Computed values

| Formula | Space group | Method | Computed VBM–CBM gap [eV] | measured |
|---|---|---|---|---|
| LiGaTe2 | R-3m | HSE06 | 0.00 | LiGaTe2 (chalcopyrite, I-42d): band gap = 2.31 eV |